First-principles data

NbMoRuCu [#216]; PET-OMat-S (machine-learned potential); volume 15 Å³ per atom